Calculated properties

Task: estimate the r²SCAN result for In2Si2S3O3 [P1] (under uniaxial strain of +1% in the [001] direction).
Answer: E_strained − E_unstrained 0.527 meV atom⁻¹ and uniaxial stress (tension positive) 0.972 GPa